Calculated properties

## monoclinic HfO2, nearest-neighbor W_Hf–H_i pair, charge +1, spin 1, about C1 symmetry, nucleus: W with 7 O at 2.01 to 2.19 Å, part of the defect and with the most spin
DD-PBE0 on HSE06 geometries results
remark: transition-metal guests' couplings missed their lab check; the orbital term is left out, and may be large; the isotropic part lacks core polarization
axial ¹⁸³W hyperfine coupling b (A∥ = a + 2b): 10.7 MHz

## HfZrO4 (Pc), Si on Hf's site next to W on Hf's site, polar orthorhombic phase, Hf and Zr in alternate (001) planes, charge -1, spin 3/2, about C1 symmetry, nucleus: W with 6 O at 2.06 to 2.18 Å, part of the defect and with the most spin
r²SCAN on HSE06 geometries results
remark: transition-metal guests' couplings missed their lab check; the orbital term is left out, and may be large; the isotropic part lacks core polarization; in a test radical the isotropic part was over 25% off the all-electron value
axial ¹⁸³W hyperfine coupling b (A∥ = a + 2b): 2.51 MHz